Formula & Symmetry & Theory & Compression modulus [GPa] \\
\hline
trigonal Pd₄Cu₃Al₂ & P3̄m1 & r²SCAN & 172 \\
Sb4Te3 & R-3m & LDA & 46 \\
monoclinic Cu₂ZnGeSe₂S₂ & C2 & r²SCAN & 75 \\
Sc3SnO & P4/mbm & r²SCAN & 103 \\